W₂NbO₈ [Amm2, no. 38] by DFT (r2SCAN) -> calculated band gap E_g 0.00 eV